DFT results

Calculations on orthorhombic Ta$_2$MoO$_8$ [Cmm2, orthorhombic] (biaxially strained by +2.4% in the (100) plane, cell otherwise fixed) with SevenNet-l3i5 (machine-learned potential) yield a ΔE vs. the undeformed cell of 17.43 meV atom⁻¹ and a half-trace of the in-plane stress tensor (compression negative) of 7.369 GPa.
With MACE-MPA-0 (machine-learned potential), we obtain for orthorhombic SrPbHf$_2$O$_6$ [Imm2, orthorhombic] (biaxial ε$_∥$ = +0.75%, (100) plane) a ΔE vs. the undeformed cell of 1.541 meV atom⁻¹ and a half-trace of the in-plane stress tensor (compression negative) of 2.307 GPa.
Calculations on rhombohedral NaCl$_3$ [R-3m, rhombohedral] (uniaxial strain ∥ [1-100]: +1%, transverse dimensions constant) with MS1 yield a ΔE vs. the undeformed cell of -0.118 meV atom⁻¹ and a uniaxial stress (tension positive) of 0.142 GPa.
With DFT-LDA, we obtain for cubic K$_2$SnCl$_6$ (biaxial ε$_∥$ = -1%, (001) plane) a ΔE vs. the undeformed cell of 0.527 meV atom⁻¹ and a half-trace of the in-plane stress tensor (compression negative) of -0.348 GPa.
Calculations on hexagonal Ti$_3$Pd$_2$PtIn$_3$ [P-62m, hexagonal] (uniaxial strain ∥ [0001]: +3.6%, transverse dimensions constant) with HSE06 hybrid DFT (remark: doubtful) yield a ΔE vs. the undeformed cell of 11.28 meV atom⁻¹ and a uniaxial stress (tension positive) of 5.436 GPa.
With PET-OMAD-S (machine-learned potential), we obtain for tetragonal BaRhIrSn$_2$ [I-4m2, tetragonal] (biaxial ε$_∥$ = -1.2%, (100) plane) a ΔE vs. the undeformed cell of 2.516 meV atom⁻¹ and a half-trace of the in-plane stress tensor (compression negative) of -1.482 GPa.
Calculations on tetragonal ordered In$_{0.8}$Ga$_{0.2}$N [I-4, tetragonal] (biaxial ε$_∥$ = -1.2%, (001) plane) with SOGGA11 yield a ΔE vs. the undeformed cell of 1.834 meV atom⁻¹ and a half-trace of the in-plane stress tensor (compression negative) of -1.621 GPa.
With SevenNet-0 (machine-learned potential), we obtain for rhombohedral Fe$_2$Sb$_3$ [R-3c, rhombohedral] (biaxially strained by +1.5% in the (0001) plane, cell otherwise fixed) (remark: doubtful: it relaxed to a cell whose proportions differ from the given one's by over 8%) a ΔE vs. the undeformed cell of 5.906 meV atom⁻¹ and a half-trace of the in-plane stress tensor (compression negative) of 3.046 GPa.
With PET-MAD-S 1.6 (machine-learned potential), we obtain for BiAs3Se6 [P21/m] (-0.75% biaxial strain in the (001) plane) a ΔE vs. the undeformed cell of 0.555 meV atom⁻¹ and a half-trace of the in-plane stress tensor (compression negative) of -0.445 GPa.
With MACE-MPA-0 (machine-learned potential), we obtain for tetragonal Ti$_2$Cr [I4/mmm, tetragonal] (biaxial ε$_∥$ = +3%, (001) plane) a ΔE vs. the undeformed cell of 14.99 meV atom⁻¹ and a half-trace of the in-plane stress tensor (compression negative) of 5.093 GPa.
With GAM, we obtain for Cu2HgGeSe2Te2 [Amm2] (+3.6% uniaxial strain along [100], other dimensions held) a ΔE vs. the undeformed cell of 6.448 meV atom⁻¹ and a uniaxial stress (tension positive) of 2.021 GPa.
With rigid-ion Morse (force field), we obtain for SrSnO3 [Imma] (+2.4% uniaxial strain along [010]) a ΔE vs. the undeformed cell of 5.021 meV atom⁻¹ and a uniaxial stress (tension positive) of 4.896 GPa.
Calculations on monoclinic CoPtNi$_2$Si$_4$ [Pm, monoclinic] (under uniaxial strain of -2% in the [100] direction) with GFN1-xTB (tight binding) (remark: doubtful: it relaxed to a cell whose proportions differ from the given one's by over 8%) yield a ΔE vs. the undeformed cell of 2.068 meV atom⁻¹ and a uniaxial stress (tension positive) of -2.402 GPa.
Calculations on cubic LiNbFeSn [F-43m, cubic] (biaxial ε$_∥$ = +1%, (001) plane) with optB86b-vdW yield a ΔE vs. the undeformed cell of 2.293 meV atom⁻¹ and a half-trace of the in-plane stress tensor (compression negative) of 2.531 GPa.
With r2SCAN meta-GGA, we obtain for Rh2CoPtAl4 [R-3m] (-2% biaxial strain in the (0001) plane) (remark: doubtful) a ΔE vs. the undeformed cell of 13.85 meV atom⁻¹ and a half-trace of the in-plane stress tensor (compression negative) of -8.558 GPa.
With GGA-PBEsol, we obtain for orthorhombic ZrPdSi [Pnma, orthorhombic] (biaxially strained by +4.5% in the (001) plane, cell otherwise fixed) a ΔE vs. the undeformed cell of 72.58 meV atom⁻¹ and a half-trace of the in-plane stress tensor (compression negative) of 14.41 GPa.
Calculations on rhombohedral NiCo$_4$Ge$_2$ [R-3m, rhombohedral] (biaxial ε$_∥$ = -1.5%, (0001) plane) with SevenNet-l3i5 (machine-learned potential) yield a ΔE vs. the undeformed cell of 6.107 meV atom⁻¹ and a half-trace of the in-plane stress tensor (compression negative) of -5.367 GPa.
Calculations on triclinic C$_6$Al$_2$Cl$_{10}$N$_2$S$_4$ [P-1, triclinic] (under uniaxial strain of -2% in the [001] direction) with r2SCAN+D3(BJ) yield a ΔE vs. the undeformed cell of 0.142 meV atom⁻¹ and a uniaxial stress (tension positive) of -0.107 GPa.
With PET-OMat-S (machine-learned potential), we obtain for tetragonal ScNbMnFe [P4$_2$/mmc, tetragonal] (biaxial ε$_∥$ = +1.5%, (001) plane) a ΔE vs. the undeformed cell of 5.809 meV atom⁻¹ and a half-trace of the in-plane stress tensor (compression negative) of 4.086 GPa.
With SevenNet-l3i5 (machine-learned potential), we obtain for monoclinic PtNiSi$_2$ [Pm, monoclinic] (biaxial ε$_∥$ = +0.8%, (001) plane) a ΔE vs. the undeformed cell of 0.919 meV atom⁻¹ and a half-trace of the in-plane stress tensor (compression negative) of 1.353 GPa.
Calculations on tetragonal VW$_4$Ge$_3$ [I4/mcm, tetragonal] (biaxial ε$_∥$ = +0.75%, (001) plane) with r2SCAN meta-GGA yield a ΔE vs. the undeformed cell of 2.329 meV atom⁻¹ and a half-trace of the in-plane stress tensor (compression negative) of 3.444 GPa.
With SevenNet-l3i5 (machine-learned potential), we obtain for rhombohedral LuBiO$_2$ [R-3m, rhombohedral] (uniaxial strain ∥ [0001]: +1.5%, transverse dimensions constant) a ΔE vs. the undeformed cell of 3.113 meV atom⁻¹ and a uniaxial stress (tension positive) of 3.757 GPa.
With GFN1-xTB (tight binding), we obtain for Sn4Ge10SiC [P1] (-0.75% biaxial strain in the (001) plane) a ΔE vs. the undeformed cell of 0.690 meV atom⁻¹ and a half-trace of the in-plane stress tensor (compression negative) of -0.515 GPa.
Calculations on romarchite (SnO) (+3.6% [001]/[110] shear strain) with rVV10 yield a ΔE vs. the undeformed cell of 1.798 meV atom⁻¹ and a shearing stress (τ) of 0.866 GPa.
With GGA-PBEsol, we obtain for PbGeSi [P-3m1] (+2.4% biaxial strain in the (0001) plane) (remark: doubtful) a ΔE vs. the undeformed cell of 5.863 meV atom⁻¹.
Calculations on tetragonal EuAgTeF [P4/nmm, tetragonal] (under uniaxial strain of +3% in the [110] direction) with MACE-MPA-0 (machine-learned potential) yield a ΔE vs. the undeformed cell of 3.297 meV atom⁻¹ and a uniaxial stress (tension positive) of 1.480 GPa.
With EAM (force field), we obtain for monoclinic Fe$_3$CoPt$_2$ [P2/m, monoclinic] (biaxial ε$_∥$ = -1.2%, (010) plane) a ΔE vs. the undeformed cell of 2.835 meV atom⁻¹ and a half-trace of the in-plane stress tensor (compression negative) of -3.051 GPa.
With GFN1-xTB (tight binding), we obtain for rhombohedral MgPb$_3$Se$_2$Te$_2$ [R3m, rhombohedral] (biaxially strained by -3% in the (10-10) plane, cell otherwise fixed) a ΔE vs. the undeformed cell of 27.20 meV atom⁻¹ and a half-trace of the in-plane stress tensor (compression negative) of -5.984 GPa.
With r2SCAN meta-GGA, we obtain for monoclinic ordered Si$_{0.5}$Ge$_{0.3}$Sn$_{0.2}$ [Cm, monoclinic] (under uniaxial strain of -0.75% in the [001] direction) a ΔE vs. the undeformed cell of 0.687 meV atom⁻¹ and a uniaxial stress (tension positive) of -1.163 GPa.
Calculations on tetragonal Pb$_4$CdTe$_5$ [I4/mmm, tetragonal] (biaxially strained by +2% in the (001) plane, cell otherwise fixed) with GGA-PBEsol yield a ΔE vs. the undeformed cell of 8.980 meV atom⁻¹ and a half-trace of the in-plane stress tensor (compression negative) of 2.148 GPa.
Calculations on Mg3BN3 [P4/mmm] (+2% biaxial strain in the (001) plane) with GGA-PBEsol yield a ΔE vs. the undeformed cell of 6.865 meV atom⁻¹ and a half-trace of the in-plane stress tensor (compression negative) of 5.055 GPa.
With r2SCAN meta-GGA, we obtain for cubic Sc$_4$NiPt$_3$Cu$_4$Sn$_4$ [P-43m, cubic] (biaxial ε$_∥$ = +1%, (001) plane) (remark: doubtful) a ΔE vs. the undeformed cell of 0.144 meV atom⁻¹.